SOGGA11 run on Be2SiGePSbAs2 (P1) (remark: doubtful: it includes the strain energy of another functional's geometry) finished: ΔE_mix vs. P1 Be2Ge2PSbAs2 and P1 Be2Si2PSbAs2 = -1.911 meV atom⁻¹